DFT results

V2HfNb3GeSi2 (Amm2, #38) by SevenNet-l3i5 (machine-learned potential) -> v_t (polycrystal) 2.746 km/s, θ_D^el 363.2 K
CsSnF3 (Pnma), (010) surface, 6.8 Å film by r2SCAN -> valence band maximum below the vacuum level 4.63 eV
Zn2SSe (Cm, #8), neutral Se-site vacancy (VSe) (site 1 of 4), 32-atom cell, from the pure elements by r2SCAN+rVV10 (remark: doubtful: it includes the strain energy of another functional's geometry) -> formation energy E_f 3.76 eV
Ga2CuAuO4 (11-20) (P-6m2, #187), 6.0 Å film by r2SCAN -> γ_surf 1.07 J m-2
Fe2Mn3Si3 (P6_3/mcm, #193), Bi at the Si position (BiSi), 16.7% Bi by HSE12 -> mean density of states in a window of roughly ±0.4 eV centred on E_F 0.285 states/eV per atom, spin polarisation in the vicinity of the Fermi level -7.18 %, cell spin magnetic moment 33.91 Bohr magnetons, maximum site-projected spin moment 4.187 Bohr magnetons
Ti3Ir2NiInAl2 (Amm2), neutral Ni-on-Ir antisite, 27-atom cell, from the pure elements by SevenNet-l3i5 (machine-learned potential) -> formation energy E_f 0.78 eV
UCaBa2O6 (P2_1/c, #14) by DD-r2SCANH -> computed largest energy gap near the Fermi level 5.094 eV, computed highest occupied to lowest unoccupied eigenvalue gap 5.094 eV
Cd8S5Te3 (Cm, #8), neutral Te-site vacancy (VTe) (site 3 of 3), 32-atom cell, from the pure elements by LDA (remark: doubtful: it includes the strain energy of another functional's geometry) -> formation energy E_f 2.59 eV
ZnMgCd2Y4As4O4 (I-42m, #121) by PBEsol -> atomic volume 17.9 A^3/atom
hafnium triselenide, 2D form by PBEsol -> electron affinity 5.09 eV
Ag3GeS4 (Pmn2_1, #31), neutral Ge-site vacancy (VGe), 32-atom cell, from the pure elements by r2SCAN -> formation energy E_f 1.88 eV
Mg5CdS6 (C2/m), (010) surface, 16.6 Å film by WC -> electron affinity 3.26 eV
CuPd2La2 (100) (Immm, #71), 9.1 Å film by HISS+SOC -> mean density of states in a window of roughly ±0.2 eV centred on E_F 0.641 states/eV per atom
Sb2Se3 (P21/m), (010) surface, 6.0 Å film by HISS (remark: doubtful: it includes the strain energy of another functional's geometry) -> γ_surf 0.27 J m-2
SrMg4La (F-43m), Mn substituting for Mg, 1 in 16 by PBEsol -> mean density of states in a window of roughly ±0.4 eV centred on E_F 0.903 states/eV per atom, spin polarisation in the vicinity of the Fermi level -8.46 %, cell spin magnetic moment 4.271 Bohr magnetons, maximum site-projected spin moment 4.097 Bohr magnetons
CuLaO3 (010) (Pbcm, #57), 6.3 Å film by WC (remark: doubtful: it includes the strain energy of another functional's geometry) -> γ_surf 1.15 J m-2